Calculated properties

At the HSE06 hybrid DFT level, a (100) slab of Sc-Ru-Zn compound Sc2RuZn4 (P4/nmm, tetragonal) (13.4 Å film) shows a calculated band-gap energy of 0.00 eV.